First-principles data

We ran DFT-PBEsol on VTi3Si3Ge (space group Pm, #6) and found that its mean distance from the V site to its 7 nearest neighbours is 2.582 Å.

When Ti3VSi4 (space group Pm) is calculated with DFT (r2SCAN), the mean distance from the V site to its 7 nearest neighbours is 2.563 Å.

We ran DFT-PBE on HfWV2Si4 (space group Pm, #6) and found that its mean distance from the V site to its 7 nearest neighbours is 2.576 Å.

When HfTiV2Si4 (space group Pm, #6) is calculated with DFT (r2SCAN), the mean distance from the V site to its 7 nearest neighbours is 2.597 Å.

When LuVO4 (space group P21, #4) is calculated with DFT-PBE, the mean distance from the V site to its 7 nearest neighbours is 2.082 Å.